Calculated properties

1. AB-type Rh-on-Rh(211) thermal ALD (A = Rh(acac)3, B = H$_{2}$O), doses: 10 Pa for 2 s then 100 Pa for 10 s, with 5 s purges, acac: acetylacetonate: a mean-field microkinetic model on optB88-vdW//rev-vdW-DF2 (worse than guessing on published processes) (remark: this model missed its lab check; every site acts as a step edge in the model; the model has no sink for the precursor's carbon, so any that stays limits growth; saturation is unsure, as dense layers rebuild the surface; self-limited growth) net Rh loading per cycle at T = 200 °C 0.81 atoms/nm², net Rh loading per cycle at T = 300 °C 1.2 atoms/nm², net Rh loading per cycle at T = 400 °C 1.4 atoms/nm²